Calculated properties

formula & symmetry & system & functional & result \\
\hline
Zn3Al2Sn3As8 & #217 & - & a learned potential, on slabs that it relaxed and DFT didn't & mean surface energy γ of the equilibrium morphology (slabs relaxed by ML force field, not by DFT) 0.78 J/m2; Wulff area fraction of the main facet family from slabs relaxed with a machine-learning potential but not with DFT 98 %; Wulff shape flatness (MLIP-relaxed slabs, no DFT relaxation) 1; Wulff shape elongation (MLIP-relaxed slabs, no DFT relaxation) 1; Wulff shape sphericity (MLIP-relaxed slabs, no DFT relaxation) 0.95 \\
Ti5TaBi2 & #123 & face: (0 0 1) & a learned potential, on slabs that it relaxed and DFT didn't & mean surface energy γ of the equilibrium morphology (slabs relaxed by ML force field, not by DFT) 1.46 J/m2; Wulff area fraction of the main facet family from slabs relaxed with a machine-learning potential but not with DFT 41 %; Wulff shape flatness (MLIP-relaxed slabs, no DFT relaxation) 1.18; Wulff shape elongation (MLIP-relaxed slabs, no DFT relaxation) 1; Wulff shape sphericity (MLIP-relaxed slabs, no DFT relaxation) 0.91; area fraction of {001} facets in the Wulff shape (MLIP-relaxed slabs, no DFT relaxation) 28 % \\
RbBiO3 & #62 & - & a learned potential, on slabs that it relaxed and DFT didn't & mean surface energy γ of the equilibrium morphology (slabs relaxed by ML force field, not by DFT) 0.49 J/m2; Wulff area fraction of the main facet family from slabs relaxed with a machine-learning potential but not with DFT 47 %; Wulff shape flatness (MLIP-relaxed slabs, no DFT relaxation) 1.28; Wulff shape elongation (MLIP-relaxed slabs, no DFT relaxation) 1.09; Wulff shape sphericity (MLIP-relaxed slabs, no DFT relaxation) 0.90 \\
Na2Zn11S12 & P-4m2 & - & a learned potential, on slabs that it relaxed and DFT didn't & mean surface energy γ of the equilibrium morphology (slabs relaxed by ML force field, not by DFT) 0.54 J/m2; Wulff area fraction of the main facet family from slabs relaxed with a machine-learning potential but not with DFT 37 %; Wulff shape flatness (MLIP-relaxed slabs, no DFT relaxation) 1.98; Wulff shape elongation (MLIP-relaxed slabs, no DFT relaxation) 1; Wulff shape sphericity (MLIP-relaxed slabs, no DFT relaxation) 0.85 \\
PdTe2 (palladium ditelluride) & #164 & - & a learned potential, on slabs that it relaxed and DFT didn't & mean surface energy γ of the equilibrium morphology (slabs relaxed by ML force field, not by DFT) 0.58 J/m2; Wulff area fraction of the main facet family from slabs relaxed with a machine-learning potential but not with DFT 34 %; Wulff shape flatness (MLIP-relaxed slabs, no DFT relaxation) 1.52; Wulff shape elongation (MLIP-relaxed slabs, no DFT relaxation) 1; Wulff shape sphericity (MLIP-relaxed slabs, no DFT relaxation) 0.90 \\
Ti5CuSb3 & #193 & face: (0 0 1) & a learned potential, on slabs that it relaxed and DFT didn't & mean surface energy γ of the equilibrium morphology (slabs relaxed by ML force field, not by DFT) 1.56 J/m2; Wulff area fraction of the main facet family from slabs relaxed with a machine-learning potential but not with DFT 51 %; Wulff shape flatness (MLIP-relaxed slabs, no DFT relaxation) 1; Wulff shape elongation (MLIP-relaxed slabs, no DFT relaxation) 1.08; Wulff shape sphericity (MLIP-relaxed slabs, no DFT relaxation) 0.94; area fraction of {001} facets in the Wulff shape (MLIP-relaxed slabs, no DFT relaxation) 4 % \\
Ti6IrSi & #200 & - & a learned potential, on slabs that it relaxed and DFT didn't & mean surface energy γ of the equilibrium morphology (slabs relaxed by ML force field, not by DFT) 2.31 J/m2; Wulff area fraction of the main facet family from slabs relaxed with a machine-learning potential but not with DFT 51 %; Wulff shape flatness (MLIP-relaxed slabs, no DFT relaxation) 1; Wulff shape elongation (MLIP-relaxed slabs, no DFT relaxation) 1; Wulff shape sphericity (MLIP-relaxed slabs, no DFT relaxation) 0.98 \\
Ti5Si3 & P63/mcm & face: (0 0 1) & a learned potential, on slabs that it relaxed and DFT didn't & mean surface energy γ of the equilibrium morphology (slabs relaxed by ML force field, not by DFT) 2.47 J/m2; Wulff area fraction of the main facet family from slabs relaxed with a machine-learning potential but not with DFT 30 %; Wulff shape flatness (MLIP-relaxed slabs, no DFT relaxation) 1.15; Wulff shape elongation (MLIP-relaxed slabs, no DFT relaxation) 1; Wulff shape sphericity (MLIP-relaxed slabs, no DFT relaxation) 0.97; area fraction of {001} facets in the Wulff shape (MLIP-relaxed slabs, no DFT relaxation) 2 % \\